Simulation summary

W on Sc's site in ScAl7N8 (Cm) (an ordered alloy) was studied in DD-RSH-CAM (remark: spin-orbit coupling matters here, and is left out; less sure for a partly filled d or f shell), where its transition level above valence band (0/-2) equals 5.52 eV and its transition level below conduction band (0/-2) equals 0.49 eV.